First-principles data

Calculations on (Lu, H) co-doped rutile TiO$_{2}$ (1 Ti-site Lu and 1 interstitial H in 8 f.u.) (most stable configuration found, fully relaxed cell, P1 symmetry) with DFT (PBEsol) (remark: not checked against measurements) yield an ω$_{min}$ of the optical phonons at Γ (25-atom cell, nonanalytic term excluded) of 57 cm^-1 and a frequency of the hardest optical Γ mode in the 25-atom cell with no LO-TO correction of 3273 cm^-1. Calculations on a rhodium-on-aluminum substitution in α-Al$_{2}$O$_{3}$ with hybrid DFT (HSE06) yield an E$_{ZPL}$ (hole capture, initial charge -1) of 5.34 eV, a lattice relaxation energy for hole capture by the -1 charge state of 1.52 eV, an average phonon energy for hole capture in charge state -1 of 79 meV, a lower-bound Huang-Rhys factor for capture of a hole by the defect with charge -1 of 19.2, a crossing-point barrier for nonradiative multiphonon hole capture by the center in charge state -1 of 2.42 eV and an E$_{em}$ (radiative h⁺ capture, initial charge -1) of 3.83 eV. Calculations on the homogeneous gas reaction in which Pt(CH$_{2}$CHCH$_{2}$)$_{2}$ oxidatively adds HI to afford PtH(CH$_{2}$CHCH$_{2}$)$_{2}$I with r2SCAN-D4//ωB97X-D3(BJ) (remark: the same calculation in ωB97M-V missed its lab check on transition metals' reaction enthalpies; a species has a lower, rearranged form) yield a heat of reaction ΔH at 298 K of -38.7 kJ/mol. With DFT (r2SCAN), we obtain for substitutional cadmium in cubic diamond (C) (remark: the spin is unsure) a Cd site-projected magnetic moment inside the PAW augmentation sphere, defect charge +1 of 0.43 μ_B, a Cd site-projected magnetic moment inside the PAW augmentation sphere, defect charge 0 of 0.29 μ_B and a Cd site-projected magnetic moment inside the PAW augmentation sphere, defect charge -1 of 0.15 μ_B.